MgAlCH (space group P4/mmm), [110] axis strained uniaxially by +0.75%
functional: DFT-PBEsol
mean transverse strain: -0.226 %

GeBi4Te7 (space group P-3m1), [11-20] axis strained uniaxially by +1.2%
functional: rev-vdW-DF2
mean transverse strain: -0.385 %